Computed values

Ag3O4S in Fm-3m, no. 225 by LDA → E_f -0.97 eV/atom